{"compound": "SnGeSTe", "space_group": "Pm", "system": "+1% biaxial strain in the (100) plane", "method": "rev-vdW-DF2", "volume per atom [Å³ per atom]": 29.3}
{"compound": "cubic TiNbV4", "space_group": "F-43m", "method": "MACE-MPA-0 (machine-learned potential)", "volume per atom [Å³ per atom]": 14.9}